DFT results

- orthorhombic MgCd2SSe2 (No. 71), (100) surface plane, 7.8 Å film: PET-OMat-S (machine-learned potential) surface energy 0.45 J/m2
- orthorhombic Al2O3 (No. 60), Zn on the Al site (ZnAl), 1 in 16: AM05 (remark: doubtful: it includes the strain energy of another functional's geometry) substitution energy 5.47 eV
- trigonal Y2GeCl2 (No. 164), nanosheet, 2 layers: HSE06+D3 computed smallest direct gap 1.050 eV
- spinel HgCr2Se4, neutral Se antisite on the Hg site (SeHg), 28-atom cell: PBEsol+DMFT largest lasting moment of a d shell in the paramagnet 3.285 μB, largest instantaneous moment of a d shell 3.497 μB
- monoclinic Li2ScRhO4 (No. 10), Cd on the Li site (CdLi) (site 2 of 2), 1 in 8: DFT-PBEsol lattice constant a 5.045 Å, lattice constant b 3.114 Å, lattice constant c 5.349 Å, mean distance from the doped site to its 6 nearest neighbours 2.250 Å, change in volume per atom 5.380 %
- tetragonal HfTaSi (No. 139): r²SCAN+rVV10 (remark: doubtful: it includes the strain energy of another functional's geometry) energy of formation -0.71 eV/atom
- cubic Zr6AuSn (No. 200), In on the Sn site (InSn), 1 in 4: AM05 density of states within about 0.4 eV of the Fermi level 0.891 states/eV per atom
- NiAs-type BaO, Sc on the Ba site (ScBa), 1 in 18: r²SCAN+D3(BJ) computed widest gap near the Fermi level 2.987 eV, computed gap between filled and empty levels 0.000 eV; vs experiment: undoped BaO (Fm-3m): band gap = 3.9 eV